First-principles data

Within DFT-PBEsol, the B step (close-packed, with a triangular microfacet) on the (111) surface of CoSi2 (fluorite structure, unreconstructed, terrace ending in a whole Si-Co-Si layer, one layer high, from the vicinal (221) surface with terraces 10.8 Å wide, second lowest-energy edge termination in PBEsol at midway chemical potentials, whose least coordinated atom is Si with 4 neighbours, with 1 more Si atom per period than the crystal and its terraces would have, for the Co atom with 7 neighbours within 2.76 Å) is found to have an outward relaxation perpendicular to the vicinal surface relative to the bulk-terminated position of 0.00 Å, an average bond length change relative to bulk of -0.3 % and a centre of the occupied d band (ε_d − E_F) of -2.18 eV. Within DFT-PBEsol, the step along [1-10] on the (110) surface of NiAl in Pm-3m (unreconstructed, one layer high, from the vicinal (4 4 -1) surface with terraces 11.4 Å wide, second lowest-energy edge termination in PBEsol at midway chemical potentials, whose least coordinated atom is Ni with 7 neighbours, with 0.5 fewer Al atoms per period than the crystal and its terraces would have, for the Ni atom with 7 neighbours within 2.98 Å) is found to have an outward relaxation perpendicular to the vicinal surface relative to the bulk-terminated position of -0.25 Å, an average bond length change relative to bulk of -5.3 % and a centre of the occupied d band (ε_d − E_F) of -1.55 eV.